First-principles data

| formula | space group | case | method | remark | result |
|---|---|---|---|---|---|
| 6H-BaRuO₃ | P6₃/mmc | neutral barium vacancy, site 4f at 1/3 2/3 0.09, Ba-rich | r²SCAN | - | unrelaxed defect formation energy 6.92 eV; change in net magnetic moment 2 μ_B |
| K₆Co₂O₅ | P4₂/mnm | (110) face, top layer K₆Co₂O₆, then K, from the bulk band edges | r²SCAN+U | The ionisation energy lies outside the usual range, so it may be wrong | electron affinity (EA) 0.5 eV |